DFT results

Crystal & Case & Functional & Remark & Quadrupole coupling C_Q of ¹⁷O [MHz] & Field-gradient asymmetry η \\
\hline
am-InGaZnO$_{4}$ & O atom (bonded to 2 In, 1 Ga and 1 Zn; 3.05 Å from the defect) at an O vacancy (charge +2; the missing O was bonded to 2 In and 1 Zn; nearest metals In at 2.2 Å, Ga at 2.4 Å, Zn at 2.7 Å, Ga at 3.0 Å and In at 3.0 Å) & r2SCAN & such values missed their lab check; a learned potential made the glass & 1.40 & 0.79 \\